DFT results

Ba$_{2}$PtSb$_{3}$ (Fmmm, #69); r²SCAN+rVV10; Sb 5p orbital occupancy per atom: 3.9; antimony 5p band centre (filled states only, Fermi level at zero): -2.67 eV
MoAs$_{2}$S (C2/m, #12); r²SCAN; V/N: 20.1 Å^3/atom
MgFe$_{6}$Ge$_{4}$ (R$\bar{3}$m, #166); r²SCAN; closest Fe–Fe contact distance: 2.48 Å; shortest Fe–Ge distance: 2.50 Å; shortest Mg–Ge distance: 2.60 Å
Cs$_{2}$Mg$_{3}$GeAs$_{4}$ (C222, #21); r²SCAN+rVV10 shifted to the HSE06 gap; computed absorption threshold measured from the band-gap energy: 0.16 eV; photon energy at which the direct absorption coefficient reaches 10 μm⁻¹: 2.09 eV; optical absorption coefficient for vertical transitions at a wavelength of 589 nm: 10 per μm; theoretical maximum power conversion efficiency of a 0.5 μm thick solar cell from direct absorption: 28.1 %
CsTl2CeBr6 (P21/c); r²SCAN+U; V/N: 41.1 Å^3/atom
Sr$_{2}$Pd$_{3}$Si$_{5}$ (Ibam, #72); r²SCAN; V$_{zz}$ at the Sr nucleus: 2.03 ×10²¹ V/m²; EFG asymmetry parameter η at the Sr site: 0.45; absolute value of eQV_zz/h at the strontium nucleus: 15.0 MHz; Sr NQR frequency ν$_{NQR}$ (highest line): 2.46 MHz
Y$_{2}$RhCu$_{2}$ (C2/m, #12); r²SCAN; Y 4d orbital occupancy per atom: 2.1; yttrium 4d band centre (filled states only, Fermi level at zero): -2.21 eV; Rh 4d orbital occupancy per atom: 8.6; rhodium 4d band centre (filled states only, Fermi level at zero): -2.38 eV; Cu 3d orbital occupancy per atom: 9.7; copper 3d band centre (filled states only, Fermi level at zero): -3.13 eV
Ca$_{2}$AlRhO$_{5}$ (Cmc2$_{1}$, #36); r²SCAN; average QTAIM charge of Ca: 1.57 e; average QTAIM charge of Al: 2.56 e; average QTAIM charge of Rh: 1.25 e; average QTAIM charge of O: -1.39 e
CdZnSe$_{2}$ (Cm, #8); r²SCAN+rVV10; bulk modulus B$_{0}$: 60 GPa
MgSc$_{2}$MoO$_{6}$ (P1, #1); r²SCAN+U; single-crystal elastic constant C24: -3.1 GPa; single-crystal elastic constant C25: 5.1 GPa; single-crystal elastic constant C26: -0.3 GPa; single-crystal elastic constant C34: 0.5 GPa; single-crystal elastic constant C35: -3.1 GPa; single-crystal elastic constant C36: 0.0 GPa
C$_{9}$H$_{10}$Br$_{2}$N$_{2}$O$_{3}$ (P$\bar{1}$, #2); r²SCAN+rVV10; bulk-to-shear modulus ratio: 2.97; longitudinal sound velocity v$_{L}$: 2.93 km s⁻¹; transverse acoustic velocity: 1.41 km s⁻¹; average sound velocity: 1.59 km s⁻¹; Debye temperature (Θ$_{D}$): 213 K; lower limit of lattice thermal conductivity: 0.65 W/mK
Pd$_{4}$PtCu$_{3}$ (Immm, #71); r²SCAN; average QTAIM atomic volume of Pd: 15.0 Å3; average QTAIM atomic volume of Pt: 17.1 Å3; average QTAIM atomic volume of Cu: 10.9 Å3